Calculated properties

MgCoIrSn (F-43m, no. 216) by GGA-PBEsol (remark: without LO-TO splitting) => ω<sub>max</sub>(Γ) 307 cm-1
Co<sub>7</sub>Ni (Fm-3m, no. 225) by EAM (force field) (remark: without LO-TO splitting) => ω<sub>max</sub>(Γ) 318 cm-1
Hf<sub>2</sub>Co<sub>6</sub>C (Fm-3m, no. 225) by GGA-PBEsol (remark: without LO-TO splitting) => ω<sub>max</sub>(Γ) 658 cm-1
V<sub>5</sub>RuSi<sub>2</sub> (P-4m2, no. 115) by PET-OMat-S (machine-learned potential) (remark: without LO-TO splitting) => ω<sub>max</sub>(Γ) 372 cm-1